## amorphous oxide of Ga and Zn in the atomic ratio 5:1, Ga atom (bonded to 4 O; 3.81 Å from the defect) at an O vacancy with one H 2.0 Å away (charge -1; as H on metal; the missing O was bonded to 3 Ga; the metals nearest to the vacant site are Ga at 1.2 Å, Ga at 1.5 Å, Ga at 2.9 Å, Ga at 3.3 Å and Ga at 3.5 Å)
LAK on r²SCAN geometries results
remark: such values missed their lab check; a learned potential made the glass; metals trap two of the electrons; includes a lasting rearrangement of the glass
⁷¹Ga NMR quadrupolar coupling parameter C_Q: 12.3 MHz

## amorphous Ga-Zn oxide (Ga:Zn = 2:1), Ga atom (bonded to 4 O at 1.80 to 1.93 Å) (the lower in coupling of 2 such), defect-free, quenched sample 5
r²SCAN with semicore states results
remark: such values missed their lab check; a learned potential made the glass
⁷¹Ga NMR quadrupolar coupling parameter C_Q: -20.7 MHz

## amorphous In-Ga oxide (In:Ga = 1:5), Ga atom (bonded to 4 O; 3.47 Å from the defect) at interstitial H (charge -1; as H on metal; nearest metals Ga at 1.6 Å, Ga at 2.9 Å, In at 3.4 Å, In at 3.4 Å and Ga at 3.5 Å)
DFT-r2SCAN results
remark: such values missed their lab check; a learned potential made the glass; usually not the lowest form at this charge
⁷¹Ga NMR quadrupolar coupling parameter C_Q: -16.2 MHz
asymmetry parameter η of the electric field gradient tensor: 0.75

## amorphous oxide of In and Ga in the atomic ratio 1:2, Ga atom (bonded to 5 O; 3.11 Å from the defect) at interstitial H (charge -1; as H on metal; nearest metals Ga at 1.5 Å, Ga at 1.9 Å, Ga at 2.8 Å, In at 3.0 Å and Ga at 3.1 Å)
DFT-r2SCAN results
remark: such values missed their lab check; a learned potential made the glass; usually not the lowest form at this charge
⁷¹Ga NMR quadrupolar coupling parameter C_Q: -18.4 MHz
asymmetry parameter η of the electric field gradient tensor: 0.71

## amorphous phase of In-Ga-Zn-O with 2:3:1 cation stoichiometry, Ga atom (bonded to 4 O; 3.41 Å from the defect) at interstitial H (charge -1; as H on metal; nearest metals In at 1.9 Å, In at 1.9 Å, In at 2.8 Å, Ga at 3.0 Å and Ga at 3.1 Å)
DFT-r2SCAN results
remark: such values missed their lab check; a learned potential made the glass; usually not the lowest form at this charge; includes a lasting rearrangement of the glass
⁷¹Ga NMR quadrupolar coupling parameter C_Q: -18.2 MHz
asymmetry parameter η of the electric field gradient tensor: 0.77

## amorphous phase of In-Ga-Zn-O with 1:4:1 cation stoichiometry, Ga atom (bonded to 4 O and 1 H; to 4 O without the defect; 1.75 Å from the defect) at interstitial H (charge -1; as H on metal; nearest metals Ga at 1.7 Å, Ga at 1.8 Å, Ga at 2.7 Å, Ga at 2.9 Å and Zn at 3.2 Å)
HSE06 on r²SCAN geometries results
remark: such values missed their lab check; a learned potential made the glass; usually not the lowest form at this charge
⁷¹Ga NMR quadrupolar coupling parameter C_Q: 9.9 MHz

## Ga2O3 in the amorphous phase, Ga atom (bonded to 5 O at 1.87 to 1.97 Å), melt-quench model no. 7, without defects
r²SCAN with semicore states results
remark: such values missed their lab check; a learned potential made the glass; the sign means little, as η is near 1
⁷¹Ga NMR quadrupolar coupling parameter C_Q: 13.7 MHz

## amorphous oxide of Ga and Zn in the atomic ratio 1:1, Ga atom (bonded to 4 O at 1.81 to 1.92 Å) (the highest in coupling of 6 such), melt-quench model no. 3, without defects
LAK on r²SCAN geometries results
remark: such values missed their lab check; a learned potential made the glass
⁷¹Ga NMR quadrupolar coupling parameter C_Q: 22.1 MHz

## amorphous In-Ga-Zn oxide (In:Ga:Zn = 1:3:6), Ga atom (bonded to 4 O; 3.96 Å from the defect) at an O vacancy with one H 4.2 Å away (charge -1; as H on metal; the missing O was bonded to 1 Ga and 3 Zn; the metals nearest to the vacant site are Zn at 1.4 Å, Zn at 1.4 Å, Zn at 1.6 Å, Zn at 3.4 Å and Zn at 3.4 Å)
LAK on r²SCAN geometries results
remark: such values missed their lab check; a learned potential made the glass; metals trap two of the electrons, and in HSE06 such forms are almost never as stable as charge +1
⁷¹Ga NMR quadrupolar coupling parameter C_Q: -20.9 MHz

## amorphous oxide of Ga and Zn in the atomic ratio 1:2, Ga atom (neighbours O at 1.83, 1.84, 1.87 and 1.89 Å; nearest metal Zn at 3.08 Å; 1.97 Å from the defect) at an O vacancy (charge +2; the missing O was bonded to 1 Ga and 2 Zn; nearest metals Zn at 2.0 Å, Ga at 2.0 Å, Zn at 2.2 Å, Ga at 3.2 Å and Zn at 3.2 Å)
LAK on r²SCAN geometries results
remark: such values missed their lab check; a learned potential made the glass; includes a lasting rearrangement of the glass
⁷¹Ga NMR quadrupolar coupling parameter C_Q: -13.4 MHz
asymmetry parameter η of the electric field gradient tensor: 0.79